DFT results

Task: estimate the GGA-PBEsol result for SrHfV2O8 [C2/m] (-1.5% uniaxial strain along [001]).
Answer: static ε_r 13.0

Task: estimate the optB88-vdW result for WMoS2Se2 [P-6m2] (remark: without LO-TO splitting).
Answer: highest optical phonon frequency at Γ 410 cm-1